Crystal & Case & Functional & Remark & Result \\
\hline
gaseous CFCl & name: chlorofluoromethylene & B2GP-PLYP-D3(BJ)//ωB97X-D3(BJ) & - & vertical ionization energy 10.85 eV; adiabatic ionization energy 9.98 eV; adiabatic electron affinity 1.10 eV \\
R-type MoSe$_{2}$ homobilayer switching from AbA BcB to AbA CaC stacking by interlayer sliding & 8 GPa out-of-plane compression, bottom-to-top site notation, anions capitalized & r2SCAN+rVV10 & not checked against measurements & lattice constant (fixed at the lone layer's) 3.302 Å; change in the electrostatic potential step (vacuum above minus below) 249.0 mV; switchable 2D polarization (half the magnitude of the change in the vertical dipole per area) 1.102 pC/m; sliding barrier 61.28 meV per unit cell; sliding barrier per area 6.489 meV/Å²; peak interlayer shear stress 1698 MPa \\
bcc Mo(110) / C2/m CuAl(010) junction & from bottom to top, interface supercell of 19:2 surface cells, strain no more than 0.6%, close-packed rows 2° off those of the crystal before & PBEsol + Landauer transport & the same calculation in r2SCAN missed its lab check on sharp joins of pure metals; an idealized interface & specific resistance 1.89 fΩ m²; mean electron reflection probability (incident from the lower Mo) 72.9 %; mean electron reflection probability (incident from the upper CuAl) 49.4 %; Landauer conductance per area 0.3235 ×10¹⁵ S/m² \\
aqueous-phase ligand exchange between [Hf(OH)$_{4}$(H$_{2}$O)$_{2}$] and H$_{3}$PO$_{4}$ yielding [Hf(HPO$_{4}$)(OH)$_{2}$(H$_{2}$O)$_{3}$] + H$_{2}$O & ligand, in any protonation state: phosphate & r2SCAN-D4/SMD//B3LYP-D4 with no outer waters & not checked against measurements, and ωB97M-V/SMD's mean absolute error on binding constants is 8.1 log units & log10 of the equilibrium constant at 25 °C 10.7 \\
hydroxyl-covered monoclinic ZrO$_{2}$($\bar{1}$11) with a bridging OH density of 4.5 × 10¹⁴ cm⁻² & Cl atom (bonded to Mo) of intact adsorbed MoO2Cl2, surface coverage 0.75 nm⁻² & HSE06 ΔSCF on r2SCAN+rVV10 geometries & not checked against measurements; a bond of the surface opens & core-level Cl 2p3/2 binding-energy shift (relative to Cl bonded to Mo in gaseous MoO2Cl2) -2.77 eV \\
amorphous In-Ga-Zn oxide (In:Ga:Zn = 1:3:6) & O atom (bonded to 1 Ga and 3 Zn; 2.96 Å from the defect) at an O vacancy holding one H (charge -1; as H on metal; the missing O was bonded to 1 Ga and 3 Zn; nearest metals Ga at 1.8 Å, Zn at 1.9 Å, Zn at 2.2 Å, Zn at 2.6 Å and Zn at 3.3 Å) & HSE06 on r2SCAN geometries & such values missed their lab check; a learned potential made the glass; metals trap two of the electrons, and in HSE06 such forms are almost never as stable as charge +1 & quadrupole coupling C_Q of ¹⁷O 3.46 MHz \\
short-circuited TiN(111)/Al$_{0.67}$Sc$_{0.33}$N(0001)/TiN(111) capacitor with a wurtzite film and Ti-terminated electrodes & 8 cation planes thick, ordered alloy with zigzag chains of the rarer cation, rock-salt TiN strained to fit the film, abrupt single-domain model, with 1 N added for each outermost cation at its top interface, polarized toward the top interface, at the interface that the polarization points away from & r2SCAN+rVV10 & not checked against measurements; the electrode is strained by up to 5.6% & areal density of contacts from the film's Sc to the electrode's Ti 14.5 per nm²; shortest length of contacts from the film's Sc to the electrode's Ti 2.69 Å; mean length of contacts from the film's Sc to the electrode's Ti 3.18 Å \\
amorphous InGaZnO4 & In atom (with a share of the trapped electrons; neighbours O at 2.09, 2.10, 2.23 and 2.37 Å; nearest metal In at 2.81 Å; 1.96 Å from the defect) at an O vacancy (charge 0; the missing O was bonded to 2 In and 1 Zn; nearest metals In at 1.7 Å, In at 2.0 Å, Zn at 2.6 Å, Ga at 3.4 Å and Ga at 3.7 Å) & r2SCAN ΔSCF & not checked against measurements; a learned potential made the glass & core-level In 3d binding-energy shift (relative to its element's mean in the defect-free film) -0.34 eV \\
pair of neutral N and Al atoms in vacuum & lowest electronic state found, relative to the separated-atom limit & scalar-relativistic r2SCAN & not checked against measurements & interaction energy (0.07 Å apart) 11769.8 eV; interaction energy (0.1 Å apart) 6982.9 eV; interaction energy (0.125 Å apart) 4903.7 eV; interaction energy (0.15 Å apart) 3621.9 eV; interaction energy (0.2 Å apart) 2195.0 eV; interaction energy (0.25 Å apart) 1441.5 eV \\
unsupported 4-cation-layer Hf$_{0.5}$Zr$_{0.5}$O$_{2}$ (010) slab cleaved from the antipolar Pbca phase & orientation given in the axes of a 10.0 × 5.2 × 5.1 Å cell, Hf planes alternating with Zr planes, both faces clean & r2SCAN+rVV10 & not checked against measurements & spacing between cation layers 1 and 2 (counted from the surface, mean of both faces) 2.500 Å; spacing between cation layers 2 and 3 (counted from the surface, mean of both faces) 2.648 Å \\
Mo(110) with half a monolayer of O adsorbed at three-fold hollows in a (2×1) pattern & surface Mo atom (bonded to O and 10 Mo, and to O of the adsorbate; 1.0 Å below the adsorbate-free surface's top heavy atom) beside intact adsorbed benzaldehyde, surface coverage 0.89 nm⁻² & RPBE ΔSCF on r2SCAN+rVV10 geometries & its lab check passed, but had no case like this & core-level Mo 3d5/2 binding energy (from the Fermi level, calibrated to one measured line) 228.23 eV; core-level Mo 3d5/2 binding-energy shift (relative to the substrate's own line) 0.33 eV \\
amorphous oxide with a metal composition of In:Ga:Zn = 3:1:1 & In atom (bonded to 4 O; to 5 O without the defect; 2.58 Å from the defect) at an O vacancy holding one H (charge +1; as H on metal; the missing O was bonded to 3 In and 1 Ga; nearest metals Ga at 1.7 Å, In at 2.3 Å, In at 2.6 Å, In at 2.7 Å and In at 3.3 Å) & HSE06 on r2SCAN geometries & such values missed their lab check, which had only other elements; a learned potential made the glass & quadrupole coupling C_Q of ¹¹⁵In 267 MHz \\
3C-SiC:Sb (F-43m, 0.926% of Si sites, [Sb] = 4.5×10²⁰ cm⁻³) & neutral dopants in a periodic supercell, undoped r2SCAN lattice parameters, without SOC & LAK on r2SCAN geometries & not checked against measurements & band velocity relative to the undoped band's (corrected for the array's band folding, at the Fermi surface) 1; spectral weight kept by the unfolded band (at the Fermi surface) 99 %; share of the band on Sb (at the Fermi surface) 3.4 %; share of the band on the replaced atom before doping (at the Fermi surface) 0.7 % \\
CH$_{3}$CH$_{2}$NHCH$_{3}$/Ru(0001) adsorption system & - & rev-vdW-DF2 & this method missed its lab check & adsorption energy (negative if bound) -1.42 eV; formation energy (against CH4(g), NH3(g) and H2(g)) 1.01 eV \\
gas-phase reaction Pt(CH3)3Cp → Pt(CH3)2 + cyclo[CH(CH3)CHCHCHCH] & - & transition-state theory on CCSD(T)//PBE0-D3(BJ) with Lindemann falloff & the same calculation in ωB97M-V missed its lab check on main-group rates & log10 of the rate constant in s⁻¹ (300 °C, in 100 Pa of N2) -5.2 \\
gas-phase dissociative electron attachment e⁻ + GeH3(vinyl) → GeH2(vinyl) + H⁻ & - & CCSD(T)//ωB97X-D3(BJ) & not checked against measurements & thermochemical threshold energy at 0 K 2.82 eV \\